First-principles data

* zincblende indium phosphide, Si_In-V_In associate, charge -2, atom: P with 3 In at 2.52 to 2.53 Å, 2.2 Å from the defect: r2SCAN ΔSCF (remark: such values missed their lab check, which had only other elements; one k-point can split like atoms by about 0.3 eV) P 2p XPS chemical shift relative to the defect-free host -1.07 eV, P 2p initial-state CLS vs. defect-free bulk -1.04 eV, final-state contribution to the P 2p core-level shift relative to the perfect crystal -0.03 eV
* zinc-blende GaP (F-43m), Os on Ga's site, charge +1, atom: P with 1 Os at 2.27 Å and 3 Ga at 2.41 Å, 2.3 Å from the defect: r2SCAN ΔSCF (remark: such values missed their lab check, which had only other elements; one k-point can split like atoms by about 0.3 eV) P 2p XPS chemical shift relative to the defect-free host 0.61 eV, P 2p initial-state CLS vs. defect-free bulk 0.72 eV, final-state contribution to the P 2p core-level shift relative to the perfect crystal -0.11 eV